Simulation summary

[DFT-r2SCAN] a-In–Ga–Zn–O with cation ratio In:Ga:Zn = 5:1:3, In atom (neighbours O at 2.01, 2.06, 2.23 and 2.25 Å; nearest metal Zn at 3.15 Å; 2.1 Å from the defect) at an O vacancy (charge +1; the missing O was bonded to 3 In and 1 Zn; nearest metals In at 1.9 Å, In at 2.1 Å, In at 2.7 Å, Zn at 2.7 Å and In at 3.6 Å) (remark: a learned potential made the glass; it may ionize in a larger cell; this form is never the stable one in HSE06): site-projected s spin magnetisation (PAW sphere) = 0.017 electrons, atomic p spin population (PAW sphere) = 0.025 electrons, spin-up minus spin-down d occupation in the atom's PAW sphere = 0.012 electrons